Simulation summary

At the DFT-PBEsol level, a (100) slab of Co3Si (about 8 Å thick) shows an a-axis lattice constant of 4.220 Å, a unit-cell edge length b of 4.929 Å, a mean distance to the closest neighbouring atom of 2.408 Å and a vertical distance between the top and bottom atoms of 6.023 Å.
At the DFT (LDA) level, the (11-20) surface plane of trigonal GaAl3P2As2 (space group P3m1) (9.8 Å film) shows an ionization potential of 5.54 eV.
At the DFT-r2SCAN level, the (110) surface of MgAgBi (space group F-43m) (21.1 Å film) shows a mean distance to the closest neighbouring atom of 2.838 Å, a distance between the top and bottom atomic planes of the slab of 19.34 Å and a minimum distance between any two atoms of 2.675 Å.
At the MACE-MPA-0 (machine-learned potential) level, Zr3Ir2RhAl3 (space group P-62m) shows a Hill-averaged shear modulus GH of 45.97 GPa, a VRH-averaged elastic modulus E of 125.8 GPa, an elastic constant C11 of 235.7 GPa, an elastic constant C12 of 116.8 GPa, an elastic constant C13 of 152.3 GPa and an elastic constant C33 of 155.9 GPa.